Au(001) in contact with HfO2(110) (polar orthorhombic hafnia structure) was studied in r2SCAN+rVV10, where its interlayer distance at the interface equals 2.30 Å.
Ir(001) on Hf-ended SrHfO3(101) (orthorhombic perovskite structure) was studied in r2SCAN+rVV10, where its interlayer distance at the interface equals 2.09 Å.
Rh(111) on SiO2(0001) (quartz structure) was studied in r2SCAN+rVV10, where its interlayer distance at the interface equals 3.07 Å.
Within r2SCAN+rVV10, Zn(0001) in contact with TiC(110) (rock salt structure) is found to have an interlayer distance at the interface of 2.06 Å.